Computed values

amorphous HfO2 with 6.7 OH per 100 Å² of surface, reaction O-H* + Y(MeCp)3 → O-Y(MeCp)2* + MeCpH (Y(MeCp)3 = tris(methylcyclopentadienyl)yttrium) at a full inhibitor layer of butanethiol (bound by BuSH + OH* → C4H9S* + H2O; 3.3 per nm²), lateral cell area 1.19 nm², under 10 Pa of gas
functional: transition-state theory on rev-vdW-DF2//r2SCAN+rVV10
remark: not checked against measurements; a spectator ligand has slipped on or left its metal; a surface atom is drawn up, over an unknown barrier; an unconfirmed saddle; crowded by its periodic images; one patch of a glass that a learned potential made; the separated products may be too high; with estimated vibrations
lg(r_net / s⁻¹) per site, competing pathways excluded, T = 150 °C: -18.4
lg(r_net / s⁻¹) per site, competing pathways excluded, T = 250 °C: -15.5
lg(r_net / s⁻¹) per site, competing pathways excluded, T = 350 °C: -13.5